Calculated properties

DFT (r2SCAN) run on amorphous In-Ga-Zn oxide (In:Ga:Zn = 1:1:4), O atom (bonded to 1 In and 2 Zn; to 2 In and 2 Zn without the defect; 2.76 Å from the defect) at interstitial H (charge +1; as a hydroxyl; nearest metals Zn at 2.4 Å, In at 2.5 Å, Zn at 2.5 Å, In at 2.6 Å and Zn at 2.7 Å) (remark: such values missed their lab check; a learned potential made the glass; includes a lasting rearrangement of the glass) finished: ¹⁷O NMR quadrupolar coupling parameter C_Q = 2.55 MHz, asymmetry ηQ of the quadrupole coupling tensor = 0.21
r2SCAN+rVV10 run on GaN(10-10) with all Ga on-top sites singly occupied by NH2 and all N on-top sites by H, band of the scissor of NH2 bonded to Ga (2 modes per cell) at the reacting site before the step N-H* + SiMe3(NMe2) → N-SiMe3* + HNMe2, cell covering 1.0 square nanometres finished: intensity-weighted harmonic frequency ΣI_iω_i/ΣI_i = 1564 cm-1, harmonic wavenumber after deuteration (H → D) = 1149 cm-1
a mean-field microkinetic model on rev-vdW-DF2 (worse than guessing on published processes) run on thermal ALD of TiSi2 on Si/Ti-terminated C54-TiSi2(131) (axes a < b < c) from Ti(CH3)Cl3, then SiH3N(CH3)2, doses: 10 Pa for 2 s then 100 Pa for 10 s, with 5 s purges (remark: this model missed its lab check; growth from the precursor alone may be false; the model has no sink for the precursor's carbon, so any that stays limits growth; saturation is unsure, as dense layers rebuild the surface; no growth of TiSi2, with solid C favoured; that may be false, as this functional puts deposition too far uphill) finished: net GPC (Si, 100 °C) = 0.00 atoms/nm², net GPC (Ti, 100 °C) = 0.00 atoms/nm², net GPC (Si, 200 °C) = 0.00 atoms/nm², net GPC (Ti, 200 °C) = 0.00 atoms/nm², net GPC (Si, 300 °C) = 0.00 atoms/nm², net GPC (Ti, 300 °C) = 0.00 atoms/nm²
HSE06 on r2SCAN geometries run on amorphous InGaO_x (In/Ga = 1/5), O atom (bonded to 3 Ga; 3.14 Å from the defect) at an O vacancy with one H 4.1 Å away (charge +1; as H on metal; the missing O was bonded to 3 Ga; the metals nearest to the vacant site are Ga at 2.2 Å, Ga at 2.6 Å, Ga at 2.9 Å, Ga at 3.1 Å and Ga at 3.1 Å) (remark: such values missed their lab check; a learned potential made the glass) finished: ¹⁷O NMR quadrupolar coupling parameter C_Q = 5.38 MHz
r2SCAN+rVV10 run on W_2 on bare La2O3(0001) (hexagonal phase), most stable structure located, not reacted with the substrate (remark: this method missed its lab check) finished: Eb/n relative to isolated adatoms (positive = attractive) = 1.55 eV, adatom detachment energy (one atom, final state an isolated adatom) = 3.09 eV, energy per atom relative to the bulk metal = 4.63 eV, average binding energy per atom of the supported cluster, free-atom reference (positive = bound) = 3.72 eV
harmonic transition-state theory on rev-vdW-DF2 run on splitting of Si3H8* into SiH3SiH2* and SiH3* on the silicon-terminated (10-12) face of NbSi2 already carrying 6.5 adsorbed bromine atoms per square nanometer, 1.53 nm² of surface per periodic cell (remark: this method missed its lab check on clean surfaces' barriers; the surface itself rearranges; an adsorbed state may be short-lived; the layer rearranges into a higher form than its reference, and a lower one may exist; only an estimate, as no saddle converged) finished: log₁₀ of the forward rate constant kf (s⁻¹) at 200 °C = -12.8, log₁₀ of the forward rate constant kf (s⁻¹) at 300 °C = -9.0, log₁₀ of the forward rate constant kf (s⁻¹) at 400 °C = -6.3
RPBE on r2SCAN geometries run on nickel silicide Ni2Si (space group Pnma), Zr substitutional on Si (ZrSi) (remark: not checked against measurements) finished: heat of solution of zirconium (references: bulk Zr and bulk Si) = 1.11 eV
LAK on r2SCAN geometries run on amorphous InZnO_x (In/Zn = 1/2), O atom (bonded to 1 In and 4 Zn; 3.07 Å from the defect) at an O vacancy holding one H (charge +1; as H on metal; the missing O was bonded to 2 In and 2 Zn; nearest metals Zn at 1.9 Å, In at 2.1 Å, In at 2.2 Å, Zn at 2.7 Å and Zn at 3.4 Å) (remark: such values missed their lab check; a learned potential made the glass; includes a lasting rearrangement of the glass; the sign means little, as η is near 1) finished: ¹⁷O NMR quadrupolar coupling parameter C_Q = -1.28 MHz